With DFT-HSE06, we obtain for cubic Pb7SnTe8 (lead tin telluride) (Fm-3m) a theoretical smallest direct gap of 0.775 eV.

Calculations on orthorhombic Mg2Pt4B (magnesium platinum boride) (Cmmm) (under 6 GPa) with DFT-HSE06 yield a theoretical band gap of 0.00 eV.